Computed values

CsPbLaF₆ (space group No. 143) by r2SCAN meta-GGA → cell volume per atom 17.1 Å3/atom
CaGdO2 (space group R-3m), (0001) surface by r2SCAN meta-GGA → work function Φ 3.50 eV
Bi₂SnTe₄ (space group No. 166) by AMSET without the carriers' screening of phonons (r2SCAN's bands fitted to HSE06's, with spin-orbit coupling) → Seebeck coefficient calculated with AMSET at 600 K and an electron concentration of 10¹⁹ cm⁻³ 28 μV K⁻¹, intrinsic electron–polar-phonon scattering rate at 600 K 76.1 per ps, ratio of POP to total scattering rate for electrons in the pristine crystal at T = 600 K 87 %, AMSET n-type conductivity at 600 K for n = 10¹⁹ cm⁻³ 396 S/cm
chalcopyrite BeSiAs2 (space group I-42d), (102) surface by r2SCAN+rVV10 → surface energy per unit area 1.20 J m⁻²
PtZnGe (space group No. 216) by r2SCAN meta-GGA → shear modulus μ 15 GPa, Young's modulus of elasticity 44 GPa
Zn2OSe (space group I-42d) by phonons at Γ and the response to a field (r2SCAN) → zero-frequency dielectric constant ε(0) given to AMSET 11.1, ħω_po 46 meV
Zr₂GeTe (space group No. 160) by r2SCAN, from the Fermi surface → average plasma frequency 0.96 eV
lutetium aluminium garnet (space group No. 230) by r2SCAN0 → theoretical bandgap 7.75 eV [measured: band gap = 7.0 eV (garnet)]